At the LDA level, the (100) surface of Zr4PtZn (C2/m) (16.1 Å film) (remark: doubtful: the cell's symmetry or starting geometry may have kept it from a lower structure) shows a γ$_{surf}$ of 2.3 J/m².
According to r2SCAN, the (10$\bar{1}$0) facet of rhombohedral PtRh (R$\bar{3}$m) (t$_{film}$ = 4.7 Å) has a γ$_{surf}$ of 2.1 J/m².
According to SevenNet-0 (machine-learned potential), the (100) surface of PtNiSi2 (Pmn21) (3.5 Å film) has a γ$_{surf}$ of 1.1 J/m².
At the r2SCAN+SOC level, the (001) facet of orthorhombic CW$_{2}$ (t$_{film}$ = 7.8 Å) (remark: doubtful: it includes the strain energy of another functional's geometry) shows a γ$_{surf}$ of 3.5 J/m².
At the r2SCAN level, the (10$\bar{1}$0) facet of hexagonal BaCu (P6$_{3}$/mmc) (t$_{film}$ = 7.7 Å) shows a γ$_{surf}$ of 0.6 J/m².
At the PET-OMAD-S (machine-learned potential) level, the (110) facet of orthorhombic GeNV$_{3}$ (Cmcm) (t$_{film}$ = 5.7 Å) shows a γ$_{surf}$ of 2.4 J/m².
According to SevenNet-l3i5+D3(BJ) (machine-learned potential), the (010) facet of monoclinic HfO$_{4}$Zr (P2$_{1}$/m) (t$_{film}$ = 7.2 Å) has a γ$_{surf}$ of 1.3 J/m².
At the PBEsol+D3 level, the (001) facet of monoclinic CdO$_{5}$Se$_{2}$ (C2/c) (t$_{film}$ = 10.4 Å) (remark: doubtful: it includes the strain energy of another functional's geometry) shows a γ$_{surf}$ of 0.4 J/m².
At the PET-OMat-S+D3(BJ) (machine-learned potential) level, the (101) facet of tetragonal LiMgN (P4$_{2}$/mmc) (t$_{film}$ = 8.6 Å) shows a γ$_{surf}$ of 1.2 J/m².
According to r2SCAN+D3(BJ), the (001) facet of cubic Sr (Fm$\bar{3}$m) (t$_{film}$ = 15.0 Å) (remark: doubtful: it includes the strain energy of another functional's geometry) has a γ$_{surf}$ of 0.4 J/m².
According to PET-OMat-S (machine-learned potential), the (100) facet of cubic PdSe$_{2}$ (Pa$\bar{3}$) (t$_{film}$ = 12.4 Å) has a γ$_{surf}$ of 0.2 J/m².
At the PBEsol level, the (11-20) surface of AuAg (R-3m) (7.2 Å film) shows a γ$_{surf}$ of 1.2 J/m².
At the vdW-DF-C09 level, the (10$\bar{1}$1) facet of rhombohedral Au$_{2}$In$_{3}$Sn (R$\bar{3}$m) (t$_{film}$ = 8.0 Å) (remark: doubtful: it includes the strain energy of another functional's geometry) shows a γ$_{surf}$ of 0.9 J/m².
According to PBEsol, the (010) facet of orthorhombic AsPTa$_{2}$ (Imm2) (t$_{film}$ = 8.5 Å) has a γ$_{surf}$ of 2.9 J/m².
At the r2SCAN level, the (001) facet of monoclinic Al$_{2}$Cu (P2/m) (t$_{film}$ = 19.7 Å) (remark: doubtful: it includes the strain energy of another functional's geometry) shows a γ$_{surf}$ of 1.0 J/m².
At the PBEsol level, the (10$\bar{1}$0) facet of trigonal F$_{3}$Lu (P$\bar{3}$m1) (t$_{film}$ = 6.6 Å) (remark: doubtful) shows a γ$_{surf}$ of 0.3 J/m².
At the PBE level, the (010) surface of PtNiGeSi (P21/m) (5.4 Å film) shows a γ$_{surf}$ of 1.4 J/m².
According to PBEsol, the (010) facet of monoclinic O$_{5}$TaV (P2$_{1}$/m) (t$_{film}$ = 9.3 Å) has a γ$_{surf}$ of 0.7 J/m².
According to PBE, the (010) surface of NbW2Mo3 (Cmm2) (4.5 Å film) has a γ$_{surf}$ of 2.8 J/m².
According to PBE, the (11$\bar{2}$0) facet of rhombohedral CGeSi$_{2}$ (R3m) (t$_{film}$ = 10.0 Å) (remark: doubtful: it includes the strain energy of another functional's geometry) has a γ$_{surf}$ of 0.3 J/m².
At the PBE level, the (001) facet of monoclinic Hf$_{2}$OS$_{3}$ (P2$_{1}$) (t$_{film}$ = 13.1 Å) shows a γ$_{surf}$ of 0.7 J/m².
According to PBEsol, the (010) facet of orthorhombic SiTi (Cmmm) (t$_{film}$ = 6.2 Å) has a γ$_{surf}$ of 1.3 J/m².
According to PW91, the (10$\bar{1}$0) facet of hexagonal PbS (P6$_{3}$mc) (t$_{film}$ = 10.7 Å) (remark: doubtful: it includes the strain energy of another functional's geometry) has a γ$_{surf}$ of 0.3 J/m².
At the r2SCAN+rVV10 level, the (001) surface of V2Cl (C222) (17.2 Å film) (remark: doubtful: it includes the strain energy of another functional's geometry) shows a γ$_{surf}$ of 4.5 J/m².
At the LDA level, the (100) facet of orthorhombic HfO$_{4}$Sn (Cmmm) (t$_{film}$ = 13.5 Å) (remark: doubtful: it includes the strain energy of another functional's geometry) shows a γ$_{surf}$ of 1.2 J/m².
According to PBEsol, the (110) surface of In3AsP2 (P4mm) (8.5 Å film) (remark: doubtful: it includes the strain energy of another functional's geometry) has a γ$_{surf}$ of 0.5 J/m².
At the TPSS level, the (0001) facet of alpha-quartz GeO$_{2}$ (P3$_{2}$21) (t$_{film}$ = 5.7 Å) (remark: doubtful: it includes the strain energy of another functional's geometry) shows a γ$_{surf}$ of 1.7 J/m².
At the PET-MAD-S 1.6 (machine-learned potential) level, the (001) surface of rock-salt AlAs (Fm-3m) (10.5 Å film) shows a γ$_{surf}$ of 0.5 J/m².
At the vdW-DF2 level, the (0001) surface of Fe3Ni2 (R-3m) (12.1 Å film) (remark: doubtful: it includes the strain energy of another functional's geometry) shows a γ$_{surf}$ of 1.9 J/m².
According to PET-OMat-S (machine-learned potential), the (100) facet of tetragonal As$_{3}$GaIn$_{2}$ (I$\bar{4}$m2) (t$_{film}$ = 6.3 Å) has a γ$_{surf}$ of 0.5 J/m².
At the PBE level, the (11$\bar{2}$0) facet of rhombohedral GaInNSb (R3m) (t$_{film}$ = 5.8 Å) (remark: doubtful: it includes the strain energy of another functional's geometry) shows a γ$_{surf}$ of 0.4 J/m².
At the PBEsol level, the (11$\bar{2}$0) facet of trigonal CdHgS$_{2}$ (P3m1) (t$_{film}$ = 6.2 Å) shows a γ$_{surf}$ of 0.3 J/m².